DFT results

HfZr2Zn3Al6 in C2/m
functional: PET-MAD-S 1.6 (machine-learned potential)
B0: 101 GPa